DFT results

RbMgMnCl₆ (rubidium magnesium manganese chloride) in C2, No. 5 by HSEsol → computed band gap 1.9 eV
HfZrCu₆ intermetallic in R3̄, No. 148, (112̄0)-oriented surface, 11.1 Å thick film by hybrid DFT (HSE06) → computed band gap 0.0 eV
germanium carbide in P4₂/mnm, No. 136 by N12 → computed band gap 2.3 eV
Sb4As2TeS3 in Cm by HSEsol → computed band gap 0.5 eV
TlInCuCl2Br2 in Cmcm by hybrid DFT (HSE06) → computed band gap 0.0 eV
TiV2Ir in Ama2, (110) surface, 5.9 Å film by hybrid DFT (HSE06) → computed band gap 0.0 eV
MgVN2 in R-3m by DFT (LDA) → computed band gap 0.0 eV
IrNi₃B₂ (iridium nickel boride) in C2/m, No. 12, (110)-oriented surface, 10.1 Å thick film by HISS → computed band gap 0.0 eV
CdHg2Zn2Se5 in I-4m2 by HISS → computed band gap 1.3 eV
Hf₃Ti₂S₂Se₈ in C2/m, No. 12, two-dimensional crystal, 1L by rVV10 (remark: doubtful: the gap is so narrow that the bands may be crossed or inverted) → computed band gap 0.1 eV
Hf₃Ti₂N₅ (hafnium titanium nitride) in I4/mmm, No. 139, (001)-oriented surface, 11.0 Å thick film by r²SCAN+SOC → computed band gap 0.0 eV
Ag₂SnSe₃ (silver tin selenide), (010)-cut slab, slab thickness ca. 13 Å, Miller indices {110} in the underlying cubic lattice, Te substitution at the outermost Se positions by DFT (r2SCAN) → computed band gap 0.0 eV
Mn₃Rh intermetallic, (111)-cut slab, thickness ≈ 8 Å by BLYP → computed band gap 0.0 eV
SrPd2Si2 in I4/mmm, (100) surface, 4.3 Å film by DFT (PBEsol) → computed band gap 0.0 eV
Ti3InN in C2/m, (100) surface, 13.3 Å film by hybrid DFT (HSE06) → computed band gap 0.0 eV
BaSnGe (barium tin germanide) in P2/c, No. 13 by hybrid DFT (HSE06) → computed band gap 0.0 eV
Ti₃VCo₄ intermetallic in P4/mmm, No. 123 by DFT (PBEsol) → computed band gap 0.0 eV
HgSbAs(112̄0) in P3m1, No. 156, 15.8 Å thick film by DFT (r2SCAN) → computed band gap 0.0 eV
Hf₂Se₃ (hafnium selenide) in C2/c, No. 15 by hybrid DFT (HSE06) → computed band gap 0.0 eV
Tm₂Pd₂In intermetallic in P4/mbm, No. 127, (100)-oriented surface, 3.8 Å thick film by DFT (PBEsol) → computed band gap 0.0 eV
LaPtPdAl₂ intermetallic in P4/nmm, No. 129, (100)-oriented surface, 8.7 Å thick film by r²SCAN+SOC → computed band gap 0.0 eV
VNbO₄ (vanadium niobium oxide) in I4₁/a, No. 88, (001)-oriented surface, 7.6 Å thick film by HISS → computed band gap 3.2 eV
Ag₃Al₄ intermetallic in R3̄m, No. 166, (112̄0)-oriented surface, 5.9 Å thick film by DFT (r2SCAN) → computed band gap 0.0 eV
SrMgSn intermetallic in Pnma, No. 62, (010)-oriented surface, 9.7 Å thick film by hybrid DFT (HSE06) → computed band gap 0.4 eV